First-principles data

Task: estimate the r2SCAN+rVV10 result for a two-dimensional structure of Mo3 S4 Se2 (remark: doubtful: the cell and its end members may not have kept one structure).
Answer: mixing enthalpy ΔH$_{mix}$ with respect to MoSe$_{2}$ and MoS$_{2}$ in the same 2D structure -2.062 meV per atom

Q: What does GFN1-xTB (tight binding) give for a two-dimensional structure of Mo1 S1 Se1 (remark: doubtful: the cell and its end members may not have kept one structure)?
A: The mixing enthalpy ΔH$_{mix}$ with respect to MoSe$_{2}$ and MoS$_{2}$ in the same 2D structure is -12.24 meV per atom.